When Y3Ru2Au in P4/mmm is calculated with DFT-r2SCAN, the quadrupole coupling size (Au) is 201 MHz and the highest NQR line (Au) is 101 MHz. We ran DFT-r2SCAN on TaPt2Zn in P4/mmm and found that its quadrupole coupling size (Zn) is 0.237 MHz and its highest NQR line (Zn) is 0.071 MHz. We ran DFT-r2SCAN on GdIr4B4 in P42/n and found that its quadrupole coupling size (Ir) is 225 MHz and its highest NQR line (Ir) is 128 MHz. We ran DFT-r2SCAN on La2IrZn7 in P-4m2 and found that its quadrupole coupling size (Ir) is 68.7 MHz and its highest NQR line (Ir) is 34.4 MHz. When PtAgAu2 in P4/mmm is calculated with DFT-r2SCAN, the quadrupole coupling size (Au) is 120 MHz and the highest NQR line (Au) is 67.9 MHz. When SrAu2Zn6 in P4/mmm is calculated with DFT-r2SCAN, the quadrupole coupling size (Au) is 204 MHz and the highest NQR line (Au) is 102 MHz. We ran DFT-r2SCAN on EuAuIn2 in Cmcm and found that its quadrupole coupling size (Au) is 68.3 MHz and its highest NQR line (Au) is 38.7 MHz. When Ba2PdAuIn4 in Amm2 is calculated with DFT-r2SCAN, the quadrupole coupling size (Au) is 193 MHz and the highest NQR line (Au) is 99.2 MHz. When HfV2Pd9 in P4/mmm is calculated with DFT-r2SCAN, the quadrupole coupling size (V) is 0.347 MHz and the highest NQR line (V) is 0.074 MHz. We ran DFT-r2SCAN on La5Ni2Al in I4/mcm and found that its quadrupole coupling size (Al) is 2.21 MHz and its highest NQR line (Al) is 0.664 MHz. We ran DFT-r2SCAN on CuAu2Zn6 in Immm and found that its quadrupole coupling size (Au) is 224 MHz and its highest NQR line (Au) is 116 MHz. We ran r2SCAN+rVV10 on K2NaHgCl5 in Cmc21 and found that its quadrupole coupling size (Hg) is 142 MHz and its highest NQR line (Hg) is 75.2 MHz. We ran DFT-r2SCAN on Sc2Ir3Al in P63/mmc and found that its quadrupole coupling size (Ir) is 629 MHz and its highest NQR line (Ir) is 354 MHz. We ran DFT-r2SCAN on Mg8Cu2Au in C2/m and found that its quadrupole coupling size (Au) is 102 MHz and its highest NQR line (Au) is 56.7 MHz. When CsHgInBr4 in C2/m is calculated with r2SCAN+rVV10, the quadrupole coupling size (Hg) is 28.4 MHz and the highest NQR line (Hg) is 15.9 MHz. When Na2HgGeO4 in Pmn21 is calculated with DFT-r2SCAN, the quadrupole coupling size (Hg) is 94.7 MHz and the highest NQR line (Hg) is 52.2 MHz.